First-principles data

Within DFT-PBEsol, ZnMg3S4 [P-43m] is found to have a volume per atom of 24.8 Å^3/atom.
TiAgAl3 [P3m1] was studied in DFT-r2SCAN, where its a equals 4.336 Å, its unit-cell edge length c equals 5.534 Å, its ρ equals 4.362 g/cm3 and its mean NN distance equals 2.630 Å.
Ga2Al4As3Sb3 [P3m1] was studied in CAM-B3LYP, where its calculated E_g equals 2.99 eV.
Within GLLB-SC, AlIn2Se3 [P1] is found to have a calculated direct gap E_g,dir of 1.995 eV.
Experiment gives unstrained LiTaO3 (R3c) a smallest direct gap of 4.9 eV (298 K). Within r2SCAN0, LiNbO3-type lithium metatantalate (-1% uniaxial strain along [1-100]) is found to have a calculated direct gap E_g,dir of 6.421 eV.
Within DFT-PBEsol, Co3GaAl2In [C2/m] (-4.5% biaxial strain in the (001) plane, other dimensions held) (remark: doubtful) is found to have an E_strained − E_unstrained of 76.62 meV atom⁻¹.
Ag2CdSnTeS2Se [Cm] (+2.4% uniaxial strain along [010]) was studied in PET-MAD-S 1.6+D3(BJ) (machine-learned potential), where its E_strained − E_unstrained equals 1.600 meV atom⁻¹ and its uniaxial stress σ (positive in tension) equals 0.800 GPa.
When ZnSe0.5Te0.5 (alloy, F-43m) is measured, the band gap is 2.12 eV. Zn2SeTe [P-4m2] was studied in HSE06@PBE, where its calculated E_g equals 1.88 eV.
calcium tellurate [I41/a] was studied in HSE06@PBE, where its calculated E_g equals 3.87 eV.
CsZnCoH6 [P312] (at 3 GPa) was studied in DFT-r2SCAN, where its hole conductivity effective mass (directional harmonic mean) equals 1.671 m_e.
Within DFT-r2SCAN, CuFeBr2I2 [P1] (+2% biaxial strain in the (010) plane, other dimensions held) is found to have a CBM effective mass of 4.87 m_e.
Within DFT-HSE06, RuCoNi2Si8 [R-3m] (at 9 GPa) is found to have a density of states within about 0.4 eV of the Fermi energy of 0.195 states/eV per atom.
MgZn4Se2Te3 [R3m] was studied in rMS-RPBEl (remark: doubtful: it includes the strain energy of another functional's geometry), where its formation enthalpy equals -0.56 eV/atom.
Within DFT (LDA), Ba2CaSb2 [P-3m1] is found to have a lowest zone-center optical phonon frequency (negative if imaginary) of 57.44 cm-1.
Within PET-OMat-S (machine-learned potential), Fe2NiB [I-4] (+3% uniaxial strain along [100]) is found to have a volume per atom of 9.6 Å^3/atom.
Within DFT-PBEsol, CoPtGeSi [Pmc21] (+3.6% shear strain between [001] and [100]) is found to have a density of states within about 0.2 eV of the Fermi energy of 0.246 states/eV per atom, an E_strained − E_unstrained of 6.294 meV atom⁻¹ and a shear stress σ_s of 4.082 GPa.
Experimentally, NbO2 (tetragonal, I41/a) has a shear modulus of 97.7 GPa (298 K, Hill average from single-crystal constants, ultrasonic pulse), a Poisson's ratio of 0.318 (298 K, Hill average from single-crystal constants, ultrasonic pulse) and a longitudinal speed of sound of 7.877 km/s (298 K, Hill average from single-crystal constants, ultrasonic pulse). NbO2 [I41/amd] was studied in DFT-HSE06, where its density of states within about 0.2 eV of the Fermi energy equals 0.183 states/eV per atom, its Hill-averaged shear modulus G_H equals 107.8 GPa, its polycrystalline Young's modulus (Hill) equals 276.7 GPa, its energy difference ΔE with respect to the I41/a phase equals 102.2 meV atom⁻¹, its VRH Poisson's ratio equals 0.284 and its speed of sound (longitudinal, polycrystalline) equals 7.755 km s⁻¹.
blue gold (AuIn2) (+3.6% shear strain between [001] and [110]) was studied in DFT-r2SCAN, where its mean NN distance equals 2.825 Å, its d_min(In–first shell) equals 2.825 Å and its longest center-to-vertex distance in the In coordination polyhedron equals 2.868 Å.
Within sX-LDA, C18H14O2S2 [P-1] is found to have a calculated E_g of 1.03 eV.
SrPbF6 [R-3] was studied in DFT-PBEsol, where its formation enthalpy equals -2.72 eV/atom.
Within DFT-r2SCAN, Hf3Si5Ge [C2] (on the lattice of Ti3Si5Ge) is found to have an elastic Debye temperature θ_D of 527.4 K.
Ba4CaO5 [I4/m] was studied in DFT-r2SCAN (remark: doubtful), where its CBM effective mass equals 0.56 m_e.
FeCo4Mn [P6/mmm] was studied in PET-OMat-S (machine-learned potential) (remark: without LO-TO splitting), where its highest-frequency Γ mode without LO–TO splitting equals 296 cm-1.
Within r2SCAN+D3(BJ), MgVI4 [C2/m] (spins up-up-down) is found to have a net magnetic moment μ of 0.17 μ_B/atom.